According to HSEsol, the (001) surface of YScIr (space group Pnma) (4.3 Å film) (remark: doubtful: it includes the strain energy of another functional's geometry) has a surface energy per unit area of 0.97 J m-2.

At the PET-OMat-S (machine-learned potential) level, a sheet of NbS2 (space group R-3m) (1 layer) (remark: doubtful: it includes the strain energy of another functional's geometry) shows a formation enthalpy of -0.99 eV atom⁻¹.

At the TM level, the (110) surface of HfNb2Mo (space group P4/mmm) (6.8 Å film) (remark: doubtful: it includes the strain energy of another functional's geometry) shows a surface energy per unit area of 2.50 J m-2.

According to OFR2, a neutral Nb antisite on the Zr site (site 1 of 2) in Zr3Nb2N5 (space group C2/m, No. 12) (30-atom simulation cell) has a density of states N(E) averaged over approximately E_F ± 0.4 eV of 0.319 states/eV per atom.